{"compound": "AsBrF2", "space_group": "Pca2_1, no. 29", "method": "r²SCAN+D4", "total magnetic moment per atom [Bohr magnetons per atom]": 0.00}
{"compound": "GdFeNi4", "space_group": "Cmmm, no. 65", "method": "DFT (r2SCAN)", "total magnetic moment per atom [Bohr magnetons per atom]": 0.46, "measured": "GdFeNi4 (P6/mmm): saturation moment per atom = 0.542 μB"}
{"compound": "ZnMn4FeN6", "space_group": "C2/m, no. 12", "method": "DFT (r2SCAN)", "total magnetic moment per atom [Bohr magnetons per atom]": 0.00}
{"compound": "Ba3MoN4", "space_group": "P-42_1c, no. 114", "method": "DFT (r2SCAN)", "total magnetic moment per atom [Bohr magnetons per atom]": 0.00}
{"compound": "Rb4Hf4Ge3O16", "space_group": "Pc, no. 7", "method": "r²SCANh", "total magnetic moment per atom [Bohr magnetons per atom]": 0.00}
{"compound": "RbKPdP2", "space_group": "Cmc2_1, no. 36", "method": "r²SCAN+rVV10", "total magnetic moment per atom [Bohr magnetons per atom]": 0.00}
{"compound": "thallium antimony sulfide", "space_group": "P-1, no. 2", "method": "DFT (r2SCAN)", "total magnetic moment per atom [Bohr magnetons per atom]": 0.00}
{"compound": "Rh2O3", "space_group": "Ia-3", "method": "DFT (r2SCAN)", "total magnetic moment per atom [Bohr magnetons per atom]": 0.00}